First-principles data

MgZn6Se7 [R3m], +0.8% biaxial strain in the (0001) plane by PET-MAD-S 1.6+D3(BJ) (machine-learned potential) -> volume 23.1 Å³/atom
Cd2Zn3S3Se2 [R3m] by DFT (LDA) -> volume 22.1 Å³/atom
Pb2ZrNbO6 [P4/mmm], at 20 GPa by DFT (LDA) -> density of states within about 0.2 eV of the Fermi level 0.318 states/eV per atom
In4GaP3Sb2 [R3m] by PET-OMat-S (machine-learned potential) -> formation energy -0.11 eV/atom
TiGe3 [Pm-3n] by DFT-PBE -> net magnetic moment 0.09 μB/atom
Ta3S4 [C2/m] by DFT-PBE -> density of states within about 0.2 eV of the Fermi level 0.417 states/eV per atom
AgInO3 [R3m], on the lattice of CuInO3 by DFT-PBEsol -> density of states within about 0.2 eV of the Fermi level 0.340 states/eV per atom
Sc2O3 [C2/m], -3.6% uniaxial strain along [001], other dimensions held by DFT-r2SCAN -> hole mass (harmonic mean over directions) 2.228 m_e, uniaxial stress, positive in tension -10.88 GPa